compound & symmetry & case & theory & remark & result \\
\hline
CSi5 & P3m1 & - & PBE & doubtful & average DOS within approximately ±0.4 eV of the Fermi level 0.103 states/eV per atom \\
Co2Ni3Cu & Cm & - & PBE & - & average DOS within approximately ±0.4 eV of the Fermi level 1.126 states/eV per atom; spin polarization P close to the Fermi level -68.12 %; largest on-site spin moment 1.753 μ_B; enthalpy of mixing ΔH_mix from the Cm end members Co5Cu and Ni5Cu -17.56 meV atom⁻¹ \\
Mo3B2 & P4/mbm & - & r2SCAN+SOC & - & average DOS within approximately ±0.4 eV of the Fermi level 0.486 states/eV per atom \\
TaSn3Se8 & P2/m, no. 10 & - & PBEsol & - & average DOS within approximately ±0.4 eV of the Fermi level 0.247 states/eV per atom \\
ZrTa2C3 & Pmmn & - & PBE & doubtful & average DOS within approximately ±0.4 eV of the Fermi level 0.287 states/eV per atom \\
Sr2TiTaO6 & P4/mmm, no. 123 & Bi substitutional on Sr, 12.5% Bi-doped & PBE & - & average DOS within approximately ±0.4 eV of the Fermi level 0.268 states/eV per atom \\
Ag2Al3 & P-3m1 & - & PBEsol & - & average DOS within approximately ±0.4 eV of the Fermi level 0.301 states/eV per atom \\
Hf3W3C5 & Cm, no. 8 & B substitutional on C (site 3 of 3), 20% B-doped & LDA & - & average DOS within approximately ±0.4 eV of the Fermi level 0.286 states/eV per atom \\